First-principles data

Calculations on a H_Te center in rhombohedral Bi₂Te₃ in R3̄m (occupying the 6c position, with site-to-neighbor distances to 3 Bi and 2 Te averaging 3.36 Å) with DD-RSH-CAM yield a dNN(H–Bi) at q = +1 of 1.90 Å, a displacement of H from the lattice site in charge state +1 of 1.15 Å, a dNN(H–Bi) at q = -3 of 1.82 Å and a displacement of H from the lattice site in charge state -3 of 1.50 Å.